First-principles data

GaInS₃ (P6₁) (uniaxial strain ∥ [0001]: -1.5%) was studied in PBEsol, where its harmonic mean of the directional hole effective masses equals 1.665 m0, its strain energy Es equals 0.941 meV atom⁻¹ and its uniaxial normal stress (compression negative) equals -0.756 GPa. Ga₂STe₂ (Imm2) (+1.5% biaxial strain parallel to (100)) was studied in PBEsol, where its harmonic mean of the directional hole effective masses equals 0.357 m0, its strain energy Es equals 2.365 meV atom⁻¹ and its average of the two in-plane principal stresses (tension taken as positive) equals 0.996 GPa. Within r2SCAN+rVV10, Ge₄TeF₆ (R3) (remark: doubtful) is found to have a harmonic mean of the directional hole effective masses of 0.438 m0. Within PBEsol+D3(BJ), CdBeSiO₄ (I-4) (keeping the BeCdGeO₄ lattice) (remark: doubtful) is found to have a harmonic mean of the directional hole effective masses of 3.792 m0. Se2S (P21) (at 2 GPa) was studied in rev-vdW-DF2 (remark: doubtful), where its harmonic mean of the directional hole effective masses equals 0.472 m0. C₁₂H₁₂S₄ (P2₁/c) (pressurized to 1 GPa) was studied in r2SCAN+D4, where its harmonic mean of the directional hole effective masses equals 0.766 m0. Within r2SCAN, YBaLiICl₅ (P1) (keeping the LiBaBiICl₅ lattice) (remark: doubtful) is found to have a harmonic mean of the directional hole effective masses of 4.088 m0. Within LDA (VWN), TiSiO4 (Cmmm) is found to have a harmonic mean of the directional hole effective masses of 1.800 m0.